Calculations on bismuth selenide bromide (space group P63mc, no. 186) with optB86b-vdW yield a heat of formation of -0.69 eV per atom.